Computed values

Compound	Symmetry	Case	Functional	Shortest interatomic distance to B at the core in charge state -1 [angstrom]	Loewdin partial charge of the boron atom at the dislocation core, for overall defect charge -1 [e]	Distance from the dislocation core center to the most stable site, q = -1 [angstrom]	Excess Voronoi cell volume in the defect-free core at its preferred segregation site (charge state -1) [%]
SiC	F-43m	B on Si's site at the C core of the 30° Shockley partial, Burgers vector 1/6⟨112⟩, line along ⟨110⟩, glide plane (111), core structure: glide set, with its core atoms paired along the line, one defect per 12.3 Å of line	r2SCAN meta-GGA	1.67	0.09	2.3	0.4